Simulation summary

DFT-HSE06 predicts that HgWO4 [C2/c] has a calculated min. direct gap of 4.08 eV.
DFT-r2SCAN predicts that the (001) surface of LaCuC [C2/m] has a surface energy per unit area of 1.10 J/m².